Computed values

## Rb3AuH [No. 11]
r2SCAN+rVV10 results
distance between the nearest rubidium and hydrogen atoms: 2.86 Å
distance between the nearest rubidium and gold atoms: 3.39 Å